First-principles data

We ran PBEsol ΔSCF on r2SCAN+rVV10 geometries on a surface Hf atom (bonded to 5 O and 2 F, and to O of the adsorbate; 1.4 Å below the adsorbate-free surface's top heavy atom) beside adsorbed atomic O on F-terminated monoclinic HfO₂(001) (7.6 bridging F/nm²) (coverage 0.95 per nm²) (remark: its lab check passed, but had no case like this; one of several forms of this termination; the surface is metastable, as it has a lower form; less sure for a transition metal in a compound) and found that its binding energy offset of the hafnium 4f7/2 photoemission peak from the substrate's own peak is 0.42 eV.